Within PBEsol+D3, a two-dimensional crystal of monoclinic ordered Mg₀.₅Cd₀.₅Cl₂ [C2/m, monoclinic] (2 layers) is found to have an ionisation energy of 7.93 eV.
Within r2SCAN+rVV10, a two-dimensional crystal of rhombohedral GaTlGe₂Te₂ [R3m, rhombohedral] (1 layer) (remark: doubtful) is found to have a conduction band minimum below the vacuum level of 4.64 eV.